When trigonal Li₂BaCaP₂ (P-3m1) (for T = 300 K) is calculated with r²SCAN, the frequency below which heat is carried in 100 nm grains (50%) is 59 cm-1 and the frequency below which heat is carried in 100 nm grains (90%) is 216 cm-1. When monoclinic LaEuI₄ (C2/c) (for T = 300 K) is calculated with r2SCAN+rVV10, the frequency below which heat is carried in 100 nm grains (50%) is 31 cm-1 and the frequency below which heat is carried in 100 nm grains (90%) is 87 cm-1.